{"compound": "In4SeS3", "space_group": "Pm", "method": "PBEsol", "calculated energy band gap [eV]": 0.67}
{"compound": "cubic perovskite TiSrO3", "method": "PBE", "bulk elastic modulus [GPa]": 169, "observed": "bulk modulus = 176 GPa (298 K, isothermal)"}
{"compound": "ordered Al0.125In0.125Ga0.75As", "space_group": "Pm, No. 6", "method": "HSE03", "remark": "doubtful: it includes the strain energy of another functional's geometry", "ΔE_mix vs. R3m InGa3As4 and R3m AlGa3As4 [meV/atom]": -1.629}
{"compound": "WTeMo2O12", "space_group": "I4mm, No. 107", "method": "PBE", "remark": "doubtful: the cell and its end members may not have kept one structure", "ΔE_mix vs. P4mm WMoO6 and P4mm TeMoO6 [meV/atom]": 1.813}